According to DFT-PBEsol, Bi3Sb2Se2 [P-1] has a density of states within about 0.4 eV of the Fermi energy of 0.331 states/eV per atom. According to rMS-RPBEl, a neutral vacancy on the Ag sublattice (VAg) (8-fold site) in FeAg3F7 [Cmmm] (periodic cell with 33 atoms) (remark: not the ground state) has a density of states within about 0.4 eV of the Fermi energy of 0.277 states/eV per atom, a degree of spin polarisation around EF of 73.51 %, a total spin moment ms of the cell of 11 μ_B and a largest local spin magnetic moment μ_spin of 4.225 μ_B. At the MS-B86bl level, Sc4Ni4GaSi3 [P2/m] shows a density of states within about 0.4 eV of the Fermi energy of 0.654 states/eV per atom. At the HSE12s+SOC level, a neutral Ca antisite on the Ag site (CaAg) in CaAgZn4 [F-43m] (periodic cell with 24 atoms) shows a density of states within about 0.4 eV of the Fermi energy of 0.307 states/eV per atom.